Simulation summary

ordered Sr0.5Ca0.5I2 in Cmmm, No. 65 by DFT-r2SCAN -> volume 45.9 A^3/atom